SSeSi (I2$_{1}$2$_{1}$2$_{1}$, No. 24); PET-OMat-S (machine-learned potential); cell volume per atom: 26 Å³/atom
nickel tungsten oxide(001) (P2/c, No. 13), 9.8 Å slab; HSEsol (remark: not the ground state); calculated band gap: 3.2 eV [experiment: bulk NiWO4 (wolframite, P2/c): band gap 2.97 eV]
elemental ruthenium(10-10), 9.4 Å slab; GGA-PBE; E$_{surf}$: 3.0 J m-2
AlGa$_{4}$P$_{4}$Sb (Cm, No. 8); GGA-PBEsol; cell volume per atom: 22 Å³/atom
Si$_{4}$TiZr (F222, No. 22), neutral V$_\text{Si}$ (next to 9 Si, 3 Ti and 2 Zr), 36-atom supercell; GGA-PBE; near-Fermi-level density of states (DOS, window half-width ≈ 0.4 eV): 0.444 states/eV per atom
Bi$_{2}$Sb$_{2}$Se$_{3}$Te$_{3}$ (Pm, No. 6); PBE+D4 (remark: without LO-TO splitting); highest-frequency Γ mode without LO–TO splitting: 178 cm^-1
AuGa (Pnma, No. 62); GGA-PBE; near-Fermi-level density of states (DOS, window half-width ≈ 0.4 eV): 0.281 states/eV per atom
MnP-type palladium monosilicide; DFT-LDA (remark: doubtful: it includes the strain energy of another functional's geometry); enthalpy of formation: -0.6 eV/atom [experiment: formation enthalpy -54 kJ/mol]